Ti5Ge2Si [Fmmm], neutral Ti-on-Ge antisite, 32-atom cell, from the pure elements | SCAN+rVV10 (remark: doubtful: it includes the strain energy of another functional's geometry) | energy of formation: 2.51 eV
Ga2Al6N7P [P3m1], neutral Al-on-Ga antisite (next to 4 N), 48-atom cell, from the pure elements | DFT (PBEsol) | energy of formation: -1.72 eV
SrRh6Ge3Si [P-6m2], neutral Rh vacancy defect (5-fold site), 33-site supercell, all Δμ = 0 relative to the elemental phases | DFT (PBEsol) | energy of formation: 2.13 eV
Ti2GaC [R-3m], neutral Ti-on-Ga antisite, 28-atom cell, from the pure elements | r²SCAN+SOC (remark: doubtful: it includes the strain energy of another functional's geometry) | energy of formation: 1.60 eV
Cd2Hg2SeTe3 [Amm2], neutral Se on the Hg site, 32-site supercell, all Δμ = 0 relative to the elemental phases | DFT (PBEsol) | energy of formation: 1.40 eV
HgZn2Te3 [Pm], neutral Zn vacancy defect (site 4 of 4), 24-site supercell, all Δμ = 0 relative to the elemental phases | HSE06 hybrid DFT (remark: doubtful: it includes the strain energy of another functional's geometry) | energy of formation: 3.00 eV
URuGa [P31m], neutral Ru vacancy defect (next to 3 Ga and 6 U), 27-site supercell, all Δμ = 0 relative to the elemental phases | MACE-MPA-0 (machine-learned potential) | energy of formation: 1.60 eV
ScIr2Ga4 [R-3m], neutral Ga vacancy defect (11-fold site), 49-site supercell, all Δμ = 0 relative to the elemental phases | DFT (PBEsol) | energy of formation: 1.77 eV
Y2ScCu3 [P4/mmm], neutral Y vacancy defect, 24-site supercell, all Δμ = 0 relative to the elemental phases | OFR2 (remark: doubtful: it includes the strain energy of another functional's geometry) | energy of formation: 2.06 eV
Hf2TiPt9 [P4/mmm], neutral N interstitial, 24-site supercell, all Δμ = 0 relative to the elemental phases | PET-MAD-S 1.6 (machine-learned potential) | energy of formation: 1.65 eV
CdZn5S5Se [Cm], neutral Se on the S site (site 4 of 5), 36-site supercell, all Δμ = 0 relative to the elemental phases | r2SCAN meta-GGA | energy of formation: 0.25 eV
Ga4TeS3 [P3m1], neutral Ga vacancy (site 1 of 4), 32-atom cell, from the pure elements | r²SCAN+D3(BJ)-ATM | energy of formation: 3.11 eV
Sn5Ge3Si4 [P1], neutral Ge vacancy defect (next to 1 Ge, 2 Si and 1 Sn), 24-site supercell, all Δμ = 0 relative to the elemental phases | HSE06 hybrid DFT (remark: doubtful: it includes the strain energy of another functional's geometry) | energy of formation: 1.90 eV
CsAgF3 [Cmmm], neutral Cs vacancy defect, 30-site supercell, all Δμ = 0 relative to the elemental phases | DFT (PBEsol) | energy of formation: 4.91 eV
WMo2Se2Te4 [P-6m2], neutral Mo vacancy defect, 36-site supercell, all Δμ = 0 relative to the elemental phases | MACE-MPA-0 (machine-learned potential) (remark: doubtful: it includes the strain energy of another functional's geometry) | energy of formation: 2.40 eV
Si5Ge3Sn2 [Imm2], neutral Ge on the Sn site (next to 2 Ge and 2 Si), 30-site supercell, all Δμ = 0 relative to the elemental phases | DFT (PBEsol) | energy of formation: -0.27 eV
Ca4Mg3H14 [P31m], neutral Ca vacancy defect (site 2 of 2), 63-site supercell, all Δμ = 0 relative to the elemental phases | MACE-MPA-0 (machine-learned potential) | energy of formation: 3.23 eV
Cd4Zn2S5Se [P3m1], neutral Cd vacancy (site 4 of 4), 36-atom cell, from the pure elements | DFT (PBEsol) (remark: doubtful) | energy of formation: 3.61 eV
Pb4SnSe4Te [Cm], neutral Sn-on-Se antisite (site 2 of 4), 30-atom cell, from the pure elements | HSE06 hybrid DFT (remark: doubtful: it includes the strain energy of another functional's geometry) | energy of formation: 3.14 eV
CoCuAl6 [Pmmm], neutral Cu on the Co site, 32-site supercell, all Δμ = 0 relative to the elemental phases | WC (remark: doubtful: it includes the strain energy of another functional's geometry) | energy of formation: 0.72 eV
Ni12P5 [P-1], neutral P self-interstitial, P-rich limit, 34-atom supercell | HSE06 hybrid DFT (remark: doubtful: it includes the strain energy of another functional's geometry) | energy of formation: 1.91 eV
In3GaAl2P6 [Cm], neutral P on the Al site (site 2 of 2), 36-site supercell, all Δμ = 0 relative to the elemental phases | PET-OMat-S (machine-learned potential) | energy of formation: 2.81 eV
ScAuIn [P-62m], neutral Au vacancy (next to 6 In and 3 Sc), 27-atom cell, from the pure elements | r2SCAN meta-GGA | energy of formation: 1.03 eV
MgNbGa2 [P4/mmm], neutral Mg vacancy defect, 32-site supercell, all Δμ = 0 relative to the elemental phases | optPBE-vdW (remark: doubtful: it includes the strain energy of another functional's geometry) | energy of formation: 0.22 eV
BiInSb2Te6 [P1], neutral Te vacancy defect (site 6 of 6), 30-site supercell, all Δμ = 0 relative to the elemental phases | HSE06+D3(BJ) (remark: doubtful: it includes the strain energy of another functional's geometry) | energy of formation: 2.28 eV
Ge2SbSe3 [P-1], neutral Sb self-interstitial, 36-site supercell, all Δμ = 0 relative to the elemental phases | PET-OMat-S (machine-learned potential) (remark: doubtful: it includes the strain energy of another functional's geometry) | energy of formation: 1.29 eV
Mg2YAg [Cmcm], neutral O interstitial, 32-site supercell, all Δμ = 0 relative to the elemental phases | SevenNet-l3i5 (machine-learned potential) (remark: doubtful: it relaxed to a cell whose proportions differ from the given one's by over 8%) | energy of formation: -4.70 eV
Sr2Au4AlSn3 [P-4m2], neutral Sr vacancy defect, 30-site supercell, all Δμ = 0 relative to the elemental phases | r2SCAN meta-GGA | energy of formation: 3.46 eV
HfNbCN [P3m1], neutral C vacancy defect (next to 6 Nb), 32-site supercell, all Δμ = 0 relative to the elemental phases | HSE06 hybrid DFT (remark: doubtful: it includes the strain energy of another functional's geometry) | energy of formation: 1.08 eV
MgPd2Cu [P4/mmm], neutral C interstitial, 32-atom cell, from the pure elements | PET-MAD-S 1.6 (machine-learned potential) (remark: doubtful: it relaxed to a cell whose proportions differ from the given one's by over 8%) | energy of formation: 1.62 eV
GdAu2In [Fm-3m], neutral Au vacancy, 32-atom cell, from the pure elements | r2SCAN meta-GGA (remark: doubtful: it includes the strain energy of another functional's geometry) | energy of formation: 0.74 eV
CaZnSbH [P3m1], neutral Sb vacancy defect, 36-site supercell, all Δμ = 0 relative to the elemental phases | r²SCAN+D3(BJ)+SOC (remark: doubtful) | energy of formation: 2.86 eV